amorphous InGaZnO4 of low density (4.75 g/cm³), Zn atom (bonded to 4 O at 1.92 to 2.01 Å), defect-free, quenched sample 8 | LAK on r²SCAN geometries (remark: such values missed their lab check; a learned potential made the glass) | quadrupole coupling C_Q of ⁶⁷Zn: 33.2 MHz